Task: estimate the r²SCAN result for K4Pt2Te3Se (Cm, monoclinic) (remark: doubtful).
Answer: electron effective mass 0.42 m_e

Q: What does rVV10 give for Nb10SeO3 (Amm2, orthorhombic)?
A: The average volume per atom is 16.8 Å³ per atom.

Q: What does SevenNet-0 (machine-learned potential) give for GdAlF6 (Fm-3m, cubic)?
A: The average volume per atom is 16.7 Å³ per atom.

Q: What does TASK give for Cd substituting for Zn (site 1 of 4) in Ir2AgZn9 (P4/mmm) (1 in 36)?
A: The DOS near EF (about ±0.4 eV) is 0.257 states/eV per atom.

Task: estimate the r²SCAN result for substitutional zinc on the copper site (ZnCu) (8-fold site) in YCu3Ga2 (Cmmm, orthorhombic) (substitution level 1/18).
Answer: substitution energy -0.12 eV

Q: What does r²SCAN+rVV10 give for substitutional fluorine on the oxygen site (FO) (next to 1 Rh) in Ba3CaRh2O9 (P-3m1, trigonal) (substitution level 1/18) (remark: doubtful: it includes the strain energy of another functional's geometry)?
A: The substitution energy is -2.14 eV.

Q: What does r²SCAN give for MgHfPt2As2 (I-42d)?
A: The mass density is 10.78 g/cc, the mean NN distance is 2.637 Å, the a is 6.104 Å, the unit cell dimension c is 12.28 Å and the average distance between As and its 10 nearest neighbours is 2.895 Å.

Task: estimate the r²SCAN+D3(BJ) result for HfZrSSe3 (Cm, monoclinic).
Answer: average volume per atom 24.6 Å³ per atom